Calculated properties

gaseous GeOI2, name: diiodooxogermanium by binary-encounter-Bethe (BEB) theory on G0W0 levels//ωB97X-D3(BJ) (remark: this method missed its lab check) => peak electron-impact total ionization cross section (TICS) 14.9 Å²
gaseous Si(OH)(OEt)3, name: triethoxy(hydroxy)silane by binary-encounter-Bethe (BEB) theory on G0W0 levels//ωB97X-D3(BJ) (remark: this method missed its lab check) => peak electron-impact total ionization cross section (TICS) 27.3 Å²
gaseous HfEtCl, name: chloro(ethyl)hafnium by binary-encounter-Bethe (BEB) theory on G0W0 levels//ωB97X-D3(BJ) (remark: not checked against measurements; the spin-orbit correction may lower a closed shell slightly too much) => peak electron-impact total ionization cross section (TICS) 15.6 Å², peak position of the electron-impact ionization cross section 62 eV
gaseous SbF2, name: antimony difluoride by binary-encounter-Bethe (BEB) theory on G0W0 levels//ωB97X-D3(BJ) (remark: this method missed its lab check) => peak electron-impact total ionization cross section (TICS) 6.30 Å²
gaseous InH2(SiMe3), name: dihydrido(trimethylsilyl)indium by binary-encounter-Bethe (BEB) theory on G0W0 levels//ωB97X-D3(BJ) (remark: this method missed its lab check) => peak electron-impact total ionization cross section (TICS) 18.8 Å²
gaseous Sb(SH)2, name: bis(sulfanyl)antimony by binary-encounter-Bethe (BEB) theory on Hartree-Fock orbitals with an ωB97M-V threshold (remark: this method missed its lab check) => peak electron-impact total ionization cross section (TICS) 12.9 Å²
gaseous OsF3, name: osmium trifluoride by binary-encounter-Bethe (BEB) theory on G0W0 levels//ωB97X-D3(BJ) (remark: not checked against measurements) => peak electron-impact total ionization cross section (TICS) 8.82 Å², peak position of the electron-impact ionization cross section 102 eV
gaseous Ti(OEt), name: ethoxotitanium by binary-encounter-Bethe (BEB) theory on G0W0 levels//ωB97X-D3(BJ) (remark: not checked against measurements; a ground state's spin is unsure) => peak electron-impact total ionization cross section (TICS) 13.3 Å², peak position of the electron-impact ionization cross section 72 eV
gaseous SiCl3(OiPr), name: trichloro(isopropoxy)silane by binary-encounter-Bethe (BEB) theory on G0W0 levels//ωB97X-D3(BJ) (remark: this method missed its lab check) => peak electron-impact total ionization cross section (TICS) 22.4 Å²
gaseous CuF(OH), name: fluoro(hydroxo)copper by binary-encounter-Bethe (BEB) theory on G0W0 levels//ωB97X-D3(BJ) (remark: not checked against measurements) => peak electron-impact total ionization cross section (TICS) 6.43 Å², peak position of the electron-impact ionization cross section 122 eV
gaseous ZnCl(dmp), name: chloro(3-dimethylaminopropyl)zinc by binary-encounter-Bethe (BEB) theory on G0W0 levels//ωB97X-D3(BJ) (remark: this method missed its lab check) => peak electron-impact total ionization cross section (TICS) 22.5 Å²
gaseous P(NH2)(NHtBu)2, name: aminobis(tert-butylamino)phosphine by binary-encounter-Bethe (BEB) theory on G0W0 levels//ωB97X-D3(BJ) (remark: this method missed its lab check) => peak electron-impact total ionization cross section (TICS) 35.6 Å²